First-principles data

Calculations on a Ga atom (bonded to 4 O; 2.55 Å from the defect) at interstitial H (charge +1; as a hydroxyl; nearest metals Ga at 2.4 Å, Ga at 2.5 Å, Ga at 2.6 Å, In at 2.8 Å and Ga at 2.8 Å) in indium gallium oxide (amorphous, 1 In per 5 Ga) with r2SCAN meta-GGA (remark: not checked against measurements; a learned potential made the glass; without the cell's charged background, about 0.2 eV higher per unit of positive charge; with the core hole its sign may differ) yield an initial-state Ga 1s binding-energy shift (relative to its element's mean in the defect-free film) of 0.45 eV and an initial-state Ga 1s binding-energy shift (relative to the same atom without the defect) of 0.27 eV. With r2SCAN meta-GGA, we obtain for a Ga atom (bonded to 4 O; 1.65 Å from the defect) at an O vacancy (charge +2; the missing O was bonded to 2 Ga and 1 Zn; nearest metals Ga at 1.6 Å, Ga at 2.4 Å, Zn at 2.8 Å, Ga at 3.4 Å and Ga at 3.6 Å) in gallium zinc oxide (amorphous, 5 Ga per 1 Zn) (remark: not checked against measurements; a learned potential made the glass; without the cell's charged background, about 0.2 eV higher per unit of positive charge; with the core hole its sign may differ) an initial-state Ga 1s binding-energy shift (relative to its element's mean in the defect-free film) of 0.06 eV and an initial-state Ga 1s binding-energy shift (relative to the same atom without the defect) of 0.38 eV. Calculations on a Ga atom (bonded to 4 O; 3.42 Å from the defect) at interstitial H (charge -1; as a hydroxyl; nearest metals Zn at 2.4 Å, Zn at 2.4 Å, Zn at 2.6 Å, Zn at 2.7 Å and Zn at 3.2 Å) in amorphous Ga-Zn oxide (Ga:Zn = 1:1) with r2SCAN meta-GGA (remark: not checked against measurements; a learned potential made the glass; metals trap two of the electrons; includes a lasting rearrangement of the glass; without the cell's charged background, about 0.2 eV higher per unit of positive charge; with the core hole its sign may differ) yield an initial-state Ga 1s binding-energy shift (relative to its element's mean in the defect-free film) of -0.24 eV and an initial-state Ga 1s binding-energy shift (relative to the same atom without the defect) of 0.07 eV. Calculations on a Ga atom (bonded to 4 O; 3.38 Å from the defect) at an O vacancy (charge 0; the missing O was bonded to 1 In and 2 Ga; nearest metals Ga at 1.7 Å, In at 1.8 Å, Ga at 2.4 Å, Ga at 3.4 Å and Ga at 3.4 Å) in amorphous In-Ga oxide (In:Ga = 1:2) with r2SCAN meta-GGA (remark: not checked against measurements; a learned potential made the glass; it may ionize in a larger cell; with the core hole its sign may differ) yield an initial-state Ga 1s binding-energy shift (relative to its element's mean in the defect-free film) of -0.32 eV and an initial-state Ga 1s binding-energy shift (relative to the same atom without the defect) of -0.16 eV. With r2SCAN meta-GGA, we obtain for a Ga atom (bonded to 6 O; 3.31 Å from the defect) at an O vacancy with one H 2.5 Å away (charge -1; as H on metal; the missing O was bonded to 3 Ga; the metals nearest to the vacant site are Ga at 1.1 Å, Ga at 1.6 Å, Ga at 2.5 Å, Ga at 3.1 Å and Ga at 3.4 Å) in amorphous Ga2O3 (remark: not checked against measurements; a learned potential made the glass; metals trap two of the electrons; without the cell's charged background, about 0.2 eV higher per unit of positive charge; with the core hole its sign may differ) an initial-state Ga 1s binding-energy shift (relative to its element's mean in the defect-free film) of -0.34 eV and an initial-state Ga 1s binding-energy shift (relative to the same atom without the defect) of 0.17 eV. With r2SCAN meta-GGA, we obtain for a Ga atom (bonded to 5 O; 3.92 Å from the defect) at interstitial H (charge -1; as a hydroxyl; nearest metals Ga at 2.5 Å, Zn at 2.7 Å, In at 2.7 Å, Ga at 3.0 Å and In at 3.0 Å) in amorphous multicomponent oxide with In, Ga and Zn cations in a mole ratio of 1:4:1 (remark: not checked against measurements; a learned potential made the glass; it may ionize in a larger cell; metals trap two of the electrons, and in HSE06 such forms are almost never as stable as charge +1; includes a lasting rearrangement of the glass; without the cell's charged background, about 0.2 eV higher per unit of positive charge; with the core hole its sign may differ) an initial-state Ga 1s binding-energy shift (relative to its element's mean in the defect-free film) of 0.08 eV and an initial-state Ga 1s binding-energy shift (relative to the same atom without the defect) of -0.08 eV. Calculations on a Ga atom (bonded to 4 O; 3.03 Å from the defect) at interstitial H (charge -1; as H on metal; nearest metals Ga at 1.6 Å, Ga at 2.7 Å, Zn at 2.8 Å, Zn at 3.0 Å and Ga at 3.0 Å) in gallium zinc oxide (amorphous, 2 Ga per 1 Zn) with r2SCAN meta-GGA (remark: not checked against measurements; a learned potential made the glass; usually not the lowest form at this charge; includes a lasting rearrangement of the glass; without the cell's charged background, about 0.2 eV higher per unit of positive charge; with the core hole its sign may differ) yield an initial-state Ga 1s binding-energy shift (relative to its element's mean in the defect-free film) of -0.04 eV and an initial-state Ga 1s binding-energy shift (relative to the same atom without the defect) of -0.03 eV. With r2SCAN meta-GGA, we obtain for a Ga atom (bonded to 5 O; to 6 O without the defect; 2.36 Å from the defect) at an O vacancy holding two H (charge +2; as one H on metal and a hydroxyl; the missing O was bonded to 2 Ga and 1 Zn; nearest metals Ga at 1.7 Å, Zn at 2.1 Å, Ga at 2.9 Å, Ga at 3.1 Å and Zn at 3.3 Å) in amorphous multicomponent oxide with In, Ga and Zn cations in a mole ratio of 1:2:1 (remark: not checked against measurements; a learned potential made the glass; includes a lasting rearrangement of the glass; without the cell's charged background, about 0.2 eV higher per unit of positive charge; with the core hole its sign may differ) an initial-state Ga 1s binding-energy shift (relative to its element's mean in the defect-free film) of 0.09 eV and an initial-state Ga 1s binding-energy shift (relative to the same atom without the defect) of 0.29 eV. Calculations on a Ga atom (neighbours O at 1.80, 1.87, 1.87 and 1.88 Å; nearest metal Ga at 3.15 Å; 2.41 Å from the defect) at interstitial H (charge +1; as a hydroxyl; nearest metals Zn at 2.3 Å, Zn at 2.4 Å, Ga at 2.4 Å, Ga at 2.5 Å and In at 3.0 Å) in amorphous multicomponent oxide with In, Ga and Zn cations in a mole ratio of 2:3:1 with r2SCAN meta-GGA (remark: not checked against measurements; a learned potential made the glass; without the cell's charged background, about 0.2 eV higher per unit of positive charge; with the core hole its sign may differ) yield an initial-state Ga 1s binding-energy shift (relative to its element's mean in the defect-free film) of 0.38 eV and an initial-state Ga 1s binding-energy shift (relative to the same atom without the defect) of 0.37 eV.